Computed values

Formula  Case  Theory  Remark  ¹H Fermi contact hyperfine coupling [MHz]  Smallest-magnitude eigenvalue of the ¹H hyperfine matrix [MHz]  Intermediate-magnitude principal value of the ¹H hyperfine tensor [MHz]  A_max(¹H) (hyperfine principal value of largest magnitude) [MHz]
glassy InGaZnO4  H atom (neighbours Zn at 1.78 Å (which has 4 O); nearest O at 2.42 and 2.59 Å) with the most spin in its sphere at interstitial H (charge 0; as H on metal; nearest metals Zn at 1.8 Å, Zn at 2.7 Å, Ga at 3.0 Å, Ga at 3.3 Å and Ga at 3.3 Å)  HSE06 on r2SCAN geometries  a learned potential made the glass; this form is never the stable one in HSE06  1172  1170  1173  1174
a-InGaZnO (In:Ga:Zn = 1:3:6)  H atom (neighbours Ga at 1.61 Å (which has 4 O), Zn at 1.81 Å (4 O); nearest O at 2.32 and 2.48 Å) at an O vacancy holding one H (charge 0; as H on metal; the missing O was bonded to 1 Ga and 3 Zn; nearest metals Zn at 1.5 Å, Ga at 2.1 Å, Zn at 2.6 Å, Zn at 3.1 Å and Ga at 3.2 Å)  HSE06 on r2SCAN geometries  not checked against measurements; a learned potential made the glass; this form is never the stable one in HSE06  7.3  6.0  6.5  9.5
a-InGaZnO (In:Ga:Zn = 1:3:2)  H atom (neighbours Ga at 1.62 Å (which has 3 O); nearest O at 2.58 and 2.60 Å) at an O vacancy holding one H (charge 0; as H on metal; the missing O was bonded to 1 In and 3 Ga; nearest metals Ga at 1.7 Å, In at 2.2 Å, Ga at 2.3 Å, Ga at 2.4 Å and Ga at 3.0 Å)  r²SCAN  not checked against measurements; a learned potential made the glass; this form is never the stable one in HSE06  95  89.0  90.0  105
Ga-Zn-O in the amorphous phase (Ga:Zn at. ratio 5:1)  H atom (nearest O at 0.989 and 2.92 Å; its O has Ga at 1.90 Å (which has 5 O), Ga at 1.96 Å (4 O)) at an O vacancy holding two H (charge +1; as one H on metal and a hydroxyl; the missing O was bonded to 3 Ga; nearest metals Ga at 1.8 Å, Ga at 1.9 Å, Ga at 2.3 Å, Zn at 2.8 Å and Ga at 3.0 Å)  r²SCAN  not checked against measurements; a learned potential made the glass; this form is never the stable one in HSE06  -10.9  -31.3  33.5  -35.0
amorphous In-Ga-Zn oxide (In:Ga:Zn = 4:1:1)  H atom (neighbours In at 1.80 Å (which has 4 O), In at 2.35 Å (4 O); nearest O at 2.66 and 2.70 Å) at an O vacancy holding one H (charge 0; as H on metal; the missing O was bonded to 3 In and 1 Ga; nearest metals In at 2.1 Å, In at 2.4 Å, Ga at 2.6 Å, In at 3.0 Å and In at 3.0 Å)  HSE06 on r2SCAN geometries  not checked against measurements; a learned potential made the glass; this form is never the stable one in HSE06  44.9  41.8  42.7  50.1
a-InGaZnO (In:Ga:Zn = 1:1:4)  H atom (neighbours Zn at 1.73 Å (which has 4 O), Zn at 2.02 Å (5 O); nearest O at 2.45 and 2.50 Å) with the most spin in its sphere at interstitial H (charge 0; as H on metal; nearest metals Zn at 1.7 Å, Zn at 2.0 Å, Zn at 3.0 Å, Zn at 3.2 Å and In at 3.3 Å)  HSE06 on r2SCAN geometries  a learned potential made the glass; the structure isn't a minimum in HSE06; this form is never the stable one in HSE06  956  954  955  958
Ga-Zn-O in the amorphous phase (Ga:Zn at. ratio 2:1)  H atom (neighbours Zn at 1.68 Å (which has 3 O); nearest O at 2.55 and 2.87 Å) with the most spin in its sphere at interstitial H (charge 0; as H on metal; nearest metals Zn at 1.7 Å, Zn at 2.8 Å, Ga at 3.2 Å, Ga at 3.3 Å and Ga at 3.4 Å)  HSE06 on r2SCAN geometries  a learned potential made the glass; this form is never the stable one in HSE06  1041  1038  1041  1043
a-InGaZnO (In:Ga:Zn = 10:1:1)  H atom (neighbours Zn at 1.83 Å (which has 5 O), In at 2.44 Å (5 O); nearest O at 2.24 and 2.49 Å) with the most spin in its sphere at interstitial H (charge 0; as H on metal; nearest metals Zn at 1.8 Å, In at 2.4 Å, Ga at 2.7 Å, In at 3.0 Å and Ga at 3.1 Å)  LAK on r2SCAN geometries  a learned potential made the glass; this form is never the stable one in HSE06  1024  1020  1024  1027
Ga-Zn-O in the amorphous phase (Ga:Zn at. ratio 1:1)  H atom (neighbours Zn at 1.78 Å (which has 3 O), Zn at 1.80 Å (3 O); nearest O at 2.45 and 2.48 Å; H at 1.52 Å) at an O vacancy holding two H (charge +1; as two H on metals; the missing O was bonded to 2 Ga and 1 Zn; nearest metals Ga at 2.0 Å, Zn at 2.0 Å, Ga at 2.4 Å, Zn at 3.1 Å and Ga at 3.2 Å)  r²SCAN  a learned potential made the glass; the structure isn't a minimum in HSE06; this form is never the stable one in HSE06  466  458  461  478
a-InGaZnO (In:Ga:Zn = 1:4:1)  H atom (no metal; nearest O at 2.22 and 2.25 Å; H at 0.771 Å) at an O vacancy holding two H (charge +1; as H2; the missing O was bonded to 3 Ga; nearest metals Ga at 1.9 Å, Ga at 2.4 Å, Ga at 2.8 Å, Ga at 3.0 Å and Ga at 3.2 Å)  r²SCAN  not checked against measurements; a learned potential made the glass; this form is never the stable one in HSE06  268  266  267  270
Ga-Zn-O in the amorphous phase (Ga:Zn at. ratio 1:5)  H atom (neighbours Zn at 1.73 Å (which has 4 O), Zn at 1.80 Å (4 O); nearest O at 2.47 and 2.67 Å) at interstitial H (charge 0; as H on metal; nearest metals Zn at 1.7 Å, Zn at 1.8 Å, Zn at 3.0 Å, Zn at 3.2 Å and Zn at 3.3 Å)  r²SCAN  a learned potential made the glass; this form is never the stable one in HSE06  581  580  581  583
In-Ga-O in the amorphous phase (In:Ga at. ratio 1:1)  H atom (neighbours Ga at 1.64 Å (which has 4 O), In at 2.14 Å (5 O); nearest O at 2.49 and 2.56 Å) at an O vacancy holding one H (charge 0; as H on metal; the missing O was bonded to 1 In and 2 Ga; nearest metals In at 1.6 Å, Ga at 2.0 Å, Ga at 2.7 Å, Ga at 3.5 Å and In at 3.7 Å)  HSE06 on r2SCAN geometries  not checked against measurements; a learned potential made the glass; this form is never the stable one in HSE06  12.8  10.8  11.4  16.3
a-InGaZnO (In:Ga:Zn = 1:2:1)  H atom (neighbours Zn at 1.72 Å (which has 4 O); nearest O at 2.29 and 2.31 Å) with the most spin in its sphere at interstitial H (charge 0; as H on metal; nearest metals Zn at 1.7 Å, Ga at 2.3 Å, Ga at 2.6 Å, Ga at 2.9 Å and Ga at 3.0 Å)  r²SCAN  a learned potential made the glass; this form is never the stable one in HSE06  1021  1020  1021  1023
a-InGaZnO (In:Ga:Zn = 1:1:2)  H atom (neighbours Zn at 1.83 Å (which has 3 O), In at 1.88 Å (5 O); nearest O at 2.58 and 2.62 Å) at an O vacancy holding one H (charge 0; as H on metal; the missing O was bonded to 2 In and 2 Zn; nearest metals In at 1.9 Å, Zn at 2.0 Å, Zn at 2.2 Å, In at 2.7 Å and Zn at 3.5 Å)  LAK on r2SCAN geometries  not checked against measurements; a learned potential made the glass; this form is never the stable one in HSE06  63.6  60.1  61.3  69.3
a-InGaZnO (In:Ga:Zn = 5:1:6)  H atom (neighbours In at 1.80 Å (which has 4 O), In at 2.22 Å (5 O); nearest O at 2.63 and 2.67 Å) at an O vacancy holding one H (charge 0; as H on metal; the missing O was bonded to 3 In and 1 Ga; nearest metals In at 2.2 Å, Ga at 2.5 Å, In at 2.7 Å, In at 2.9 Å and Zn at 3.4 Å)  LAK on r2SCAN geometries  not checked against measurements; a learned potential made the glass; it may ionize in a larger cell; this form is never the stable one in HSE06  8.1  7.5  7.7  9.2
glassy Ga2O3  H atom (neighbours Ga at 1.71 Å (which has 3 O), Ga at 1.74 Å (4 O); nearest O at 2.50 and 2.58 Å) at an O vacancy holding one H (charge 0; as H on metal; the missing O was bonded to 3 Ga; nearest metals Ga at 1.8 Å, Ga at 1.8 Å, Ga at 1.9 Å, Ga at 3.1 Å and Ga at 3.7 Å)  r²SCAN  not checked against measurements; a learned potential made the glass; this form is never the stable one in HSE06  -0.8  1.6  -1.8  -2.2